Simulation summary

formula & symmetry & system & method & remark & result \\
\hline
silicon & - & Pt$_{Si}$-Sn$_{Si}$ associate, charge -1, spin 1/2, about C1 symmetry, nucleus: Pt with 3 Si at 2.31 Å and 1 Sn at 2.56 Å, part of the defect and with the most spin & HSE & sensitive to the k-mesh & spin density integrated over the atom's Voronoi cell 0.232 electrons; s-orbital spin population in the atom's PAW sphere -0.001 electrons; p-projected spin magnetization within the atom's PAW sphere 0.027 electrons; integrated d spin density inside the atomic PAW sphere 0.070 electrons \\
diamond-cubic Ge & Fd-3m & C on Ge's site next to S on Ge's site, net spin 1 μB at charge +1 and 0 μB at charge 0 & HSE & such energies were too low in their lab check & vertical PL energy, conduction band electron captured by the defect at q = +1 0.43 eV; vertical excitation energy from the defect level to the CBM, initial charge state 0 0.65 eV; vertical optical emission energy, defect to valence band, charge 0 before capture 0.15 eV; optical ionization energy (vertical) for hole detrapping from charge +1 0.36 eV \\
amorphous In-Ga-Zn oxide (In:Ga:Zn = 3:2:1) & - & O atom (of a hydroxyl; neighbours Zn at 1.97 Å (which has 5 O), Zn at 2.16 Å (4 O), In at 2.22 Å (6 O); H at 0.984 Å; 0.98 Å from the defect) at interstitial H (charge +1; as a hydroxyl; nearest metals Zn at 2.4 Å, In at 2.5 Å, Zn at 2.5 Å, Ga at 2.6 Å and Zn at 2.7 Å) & r²SCAN & not checked against measurements; a learned potential made the glass; without the cell's charged background, about 0.2 eV higher per unit of positive charge; with the core hole its sign may differ & initial-state O 1s core-level binding energy shift relative to the O average in the defect-free film 1.02 eV; initial-state ΔBE(O 1s) vs. the same atom without the defect 1.33 eV \\
diamond(111), with one H on each top C atom & - & ordered monolayer of the alkene C10H20 (C-H* + R-CH=CH2 → C-CH2CH2R*, R = octyl) & rev-vdW-DF2 & this kind of calculation missed its lab check & SAM packing density with the lowest energy per adsorbate (3.65 vs 4.56 vs 5.21) 4.56 molecules/nm² \\
surface reaction CC(O)CHC(CF$_{2}$)O* → CCCHC(CF$_{2}$)O* + O* over θ-CuAl$_{2}$(101) (Al/Cu termination) & - & - & rev-vdW-DF2 & not checked against measurements & energy change of the surface reaction, each species adsorbed on its own -1.09 eV \\
diniobium nitride & #162 & F at a vacancy trap on the Nb sublattice & r²SCAN & not checked against measurements & log10 of the vacancy concentration per host atom required to trap 50% of the F at 100 °C -32.4; log10 of the vacancy concentration per host atom required to trap 50% of the F at 400 °C -18.2; log10 of the vacancy concentration per host atom required to trap 50% of the F at 800 °C -11.6 \\
amorphous 1:3:6 indium-gallium-zinc oxide & - & O atom (bonded to 1 Ga and 2 Zn; 3.74 Å from the defect) at interstitial H (charge +1; as a hydroxyl; nearest metals Zn at 2.4 Å, Zn at 2.4 Å, Zn at 2.6 Å, Ga at 2.8 Å and Zn at 2.8 Å) & r²SCAN & such values missed their lab check; a learned potential made the glass; includes a lasting rearrangement of the glass; the sign means little, as η is near 1 & ¹⁷O C_Q -3.82 MHz; quadrupole asymmetry parameter η 0.93 \\
the second intermediate in the aqueous cleavage of the Si-N bond of SiF3-N(SiH3)2 (a cluster model of silicon nitride) by F⁻ & - & 4 further explicit waters, etchant at 1 mol/L, associative path; at this point: adduct & B3LYP-D4/C-PCM & - & Si–N_LG distance (LG: leaving group) 1.820 Å; Si–O bond distance (new bond) 1.916 Å; entering group–reaction centre–leaving group bond angle 89 degrees \\
interstitial Si near the interface of Si4O5N2 on Si(001) & - & 1.2 Å into the Si from interface 1, bonded to 1 N + 1 O + 1 Si at charge +2, bonded to 1 N + 3 Si at charge 0 & HISS & one site in one model; the same calculation in HSE06 missed its lab check & effective U for charge state +1 -0.23 eV \\
tetragonal strontium titanate & #140 & Mn$_{Ti}$ defect, charge -2, spin 5/2, about Ci symmetry, nucleus: Mn with 6 O at 2.08 to 2.09 Å, part of the defect and with the most spin & HSE & not checked against measurements; some of the distortion may be the host's own & ⁵⁵Mn NQCC (eQV_zz/h) -4.35 MHz; η 0.40 \\
Mn single adatom on one-layer MoS$_{2}$, 1.5% biaxial stretch & - & - & rev-vdW-DF2 & the same calculation in r2SCAN+rVV10 missed its lab check on barriers; assumes that the spin changes freely along the path; functionals disagree on its spin & adatom migration barrier for hopping in the most favorable direction 0.532 eV \\
gaseous NbCl5(NCMe) & - & name: (acetonitrile)pentachloroniobium & G0W0@ωB97X-D3(BJ)//ωB97X-D3(BJ) & not checked against measurements & electron binding energy of occupied level 13, numbered downward from the highest with degenerate levels taken together 24.1 eV; electron binding energy of occupied level 14, numbered downward from the highest with degenerate levels taken together 24.6 eV; electron binding energy of occupied level 15, numbered downward from the highest with degenerate levels taken together 25.6 eV; electron binding energy of occupied level 16, numbered downward from the highest with degenerate levels taken together 30.4 eV \\